SevenNet-0 (machine-learned potential) gives CdZrO3 [Pnma] an atomic volume of 13 Å3/atom.